Formula	Space group	Case	Method	Remark	Result
Ge(111) terminated with 1 ML Cl (one per top Ge atom) and carrying an extra 9.6 Cl/nm²	-	removal of one surface atom as GeCl4(g), periodic surface cell, 1.25 nm² in area	rev-vdW-DF2//r2SCAN+rVV10	not checked against measurements; a rebuilt layer, which a real surface needn't reach; an upper bound	energy of removal at the most favourable site found, using surface ligands where any are needed 1.51 eV
H3PO4-facilitated water attack on cluster-modeled SiGe (Si(GeH3)3-GeH3) with Si-Ge bond rupture in an aqueous medium	-	direct mechanism with no adduct intermediate, 3 additional explicit waters, etchant concentration 1 mol/L	ωB97M-V/SMD//B3LYP-D4	this method missed its lab check	electronic complexation energy (reactant complex minus separated reactants) -28.2 kJ mol⁻¹; relative electronic energy of the bond-cleaved intermediate with a new group on the central atom (separated reactants as zero) 78.4 kJ mol⁻¹; relative electronic energy of TS2 (2 H transfers, separated reactants as zero) 94.3 kJ mol⁻¹; ΔE_elec of the product complex vs. separated reactants -45.3 kJ mol⁻¹
EtCpH adsorbed on Al/Ru-terminated RuAl(110)	-	EtCpH: 1-ethylcyclopentadiene	rev-vdW-DF2	this method missed its lab check	ΔE_ads (negative for stable adsorption) -2.18 eV; ΔE_f [CH4(g)/H2(g) reference] 4.93 eV
AlH2(N(CH3)2) adsorbed on Al/Cu-terminated η2-CuAl(001) (axes b < c < a)	-	-	r2SCAN+rVV10//rev-vdW-DF2	the same calculation in rev-vdW-DF2 missed its lab check	ΔE_ads (negative for stable adsorption) -2.90 eV; reaction energy to form it from solid aluminum and gaseous CH4, NH3 and H2 -0.16 eV
ordered Hf0.5Zr0.5O2	Pc, #7	Si-F pair (Si_{Hf}–F_{O}), polar orthorhombic phase, Hf and Zr in alternate (001) planes, charge +1, at a 3-fold site of O, C1 symmetry, local vibrational mode: the 2nd highest of 3, mainly a stretch of O-Si	HSE06 at r2SCAN's lattice	its lab check passed, but had no case like this	harmonic frequency 936 cm^-1
surface reaction Ru(dmbd)(CO)3* -> Ru(CO)3* + dmbd* over the (0001) facet of Ru precovered with 7.5 CO per nm²	-	1.59 nm² cell, dmbd: 2,3-dimethylbutadiene	harmonic transition-state theory on RPBE//rev-vdW-DF2	DFT didn't follow the whole path; an earlier saddle may be higher; may be too fast, as any rise to the separated fragments isn't counted; the reactant is unbound in this method, so this means little	log₁₀ of the forward rate constant k_f (s⁻¹) at 200 °C -26.9; log₁₀ of the forward rate constant k_f (s⁻¹) at 300 °C -20.1; log₁₀ of the forward rate constant k_f (s⁻¹) at 400 °C -15.3
an extra Ni atom in amorphous HfSiO4	-	mean over cells' lowest sites	DD-PBE0 on r2SCAN geometries	not checked against measurements; a learned potential made the glass	double donor level (2+/+) above E_v 4.09 eV
Ta(CH3OH)(CH3O)4N* → Ta(CH3O)4N* + CH3OH* on TaN(10-11) (ε phase, N-term.)	-	-	optB88-vdW//rev-vdW-DF2	this method puts whole depositions too far uphill	ΔE_rxn (species adsorbed separately) -1.02 eV
non-crystalline In-Zn oxide of metal composition In:Zn = 1:2	-	Zn atom (neighbours O at 1.96, 1.96 and 2.03 Å; H at 1.62 Å; nearest metal In at 2.80 Å; 1.62 Å from the defect) at an O vacancy holding one H (charge -1; as H on metal; the missing O was bonded to 2 In and 2 Zn; nearest metals In at 1.9 Å, Zn at 2.1 Å, Zn at 2.1 Å, In at 2.2 Å and Zn at 3.5 Å)	r2SCAN ΔSCF	not checked against measurements; a learned potential made the glass; it may ionize in a larger cell; metals trap two of the electrons, and in HSE06 such forms are almost never as stable as charge +1; without the cell's charged background, about 0.2 eV higher per unit of positive charge	Zn 2p core-level shift (CLS) from the mean Zn binding energy in the pristine film 0.07 eV
reaction of the OH⁻ anion with Ge(OH)3–OGe(OH)3 (model compound for GeO2) that cleaves the Ge–O linkage in water	-	extra explicit waters: 2, etchant: 1 M, mechanism: associative	r2SCAN-D4/SMD//B3LYP-D4	this method missed its lab check; the change with temperature is unreliable	log10 of the pseudo-first-order Eyring rate constant per bond in s⁻¹ at 80 °C and 1 mol/L etchant 8.3
amorphous In-Ga oxide (In:Ga = 1:2)	-	O atom (bonded to 4 In; 3.25 Å from the defect) at interstitial H (charge +1; as a hydroxyl; nearest metals Ga at 2.3 Å, In at 2.4 Å, In at 2.6 Å, Ga at 2.7 Å and In at 2.9 Å)	DFT-r2SCAN	such values missed their lab check; a learned potential made the glass	electric quadrupole coupling constant C_Q of the O-17 nucleus -3.00 MHz; η_Q 0.56
pristine Mo(110)	-	surface Mo atom (bonded to 10 Mo, and to O of the adsorbate; 0.1 Å above the adsorbate-free surface's top heavy atom) beside intact adsorbed SiMe3(OH), adsorbate coverage of 0.89 per nm²	r2SCAN on r2SCAN+rVV10 geometries	-	Q_Bader of Mo (ground state) 0.20 e; Bader charge of Mo with the core hole (hole charge included) -0.23 e